The (V_As + Be_Ga) complex in gallium arsenide (GaAs) (charge +1, spin 1/2, about Cs symmetry, nucleus: As with 4 Ga at 2.45 to 2.47 Å, 2.45 Å from the atom with the most spin) was studied in r²SCAN on HSE06 geometries (remark: this charge is never the stable one), where its ⁷⁵As nuclear quadrupole coupling constant equals 20.7 MHz and its atomic spin population (Voronoi partitioning) equals 0.048 electrons.